Simulation summary

When a Ga atom (bonded to 4 O; 3.34 Å from the defect) at interstitial H (charge -1; as H on metal; nearest metals In at 1.9 Å, In at 2.0 Å, Ga at 3.2 Å, Ga at 3.3 Å and Ga at 3.4 Å) in InGaZnO4 in the amorphous phase is calculated with HSE06 on r2SCAN geometries (remark: such values missed their lab check; a learned potential made the glass; usually not the lowest form at this charge; includes a lasting rearrangement of the glass), the ⁷¹Ga C_Q is 21.2 MHz.